Calculated properties

- Al₂PAs (11-20) surface [R3m, #160], 9.9 Å thick film: HSEsol ionization potential 5.98 eV